DFT results

When Ta at the coincidence interface of Cu(111) with Ta-terminated trigonal Ta2N(0001) (interfacial solute density of one atom per 0.72 nm², 13:9 surface cells in coincidence at 13.9°, Ta2N side strained by -1.2% and -1.2%) is calculated with PBEsol (remark: the same calculation in r2SCAN missed its lab check; an idealized interface, with no sites tried inside the Ta2N; the conductor would break within itself first), the solute-induced change in the work of separation per solute atom in the Rice-Wang model, solute on the Ta2N side after fracture (negative = embrittling) is 1.08 eV.